bare Ru(0001) slab, surface Ru atom (bonded to 9 Ru, and to O of the adsorbate; 0.1 Å above the adsorbate-free surface's top heavy atom; one of 3 alike) beside intact adsorbed RuO4, adsorbate coverage of 0.99 per nm²; PBEsol ΔSCF on r2SCAN+rVV10 geometries (remark: its lab check passed, but had no case like this; partly dissociated, with a bond stretched by over 18%; at best metastable, as a reacted form is lower); binding energy Eb of the ruthenium 3d5/2 level with respect to the Fermi energy after calibration to one experimental line 279.95 eV; Ru 3d5/2 chemical shift referenced to the substrate's own Ru 3d5/2 line -0.04 eV